| Crystal | System | Functional | Remark | Quadrupole coupling C_Q of ¹⁷O [MHz] |
|---|---|---|---|---|
| amorphous InGaZnO4 of low density (4.75 g/cm³) | O atom (bonded to 1 In, 1 Ga and 1 Zn; 2.68 Å from the defect) at interstitial H (charge -1; as a hydroxyl; nearest metals Ga at 2.4 Å, Zn at 2.6 Å, In at 2.6 Å, Ga at 3.0 Å and Ga at 3.1 Å) | HSE06 on r²SCAN geometries | such values missed their lab check; a learned potential made the glass; metals trap two of the electrons, and in HSE06 such forms are almost never as stable as charge +1; includes a lasting rearrangement of the glass | 5.26 |